{"compound": "A15 Ta3Au", "space_group": "Pm-3n", "system": "Cu substituting for Ta, 1 in 24", "method": "DFT (PBEsol)", "DOS within ~0.4 eV of E_F [states/eV per atom]": 0.966}
{"compound": "Rh3Cu", "space_group": "C2/m", "method": "optPBE-vdW", "DOS within ~0.4 eV of E_F [states/eV per atom]": 1.462}